Calculated properties

Formula; Space group; Case; Functional; Remark; Result
Au6BBi2; Fm-3m, No. 225; -; PBEsol; doubtful; density of states within about 0.2 eV of the Fermi energy 0.378 states/eV per atom
Ag3CuSe2; R32, No. 155; -1.5% biaxial strain parallel to (11-20); HSE06; -; "theoretical smallest direct gap 0.779 eV; energy relative to the unstrained structure 2.647 meV/atom; ⟨σ∥⟩ (tension positive) -1.326 GPa"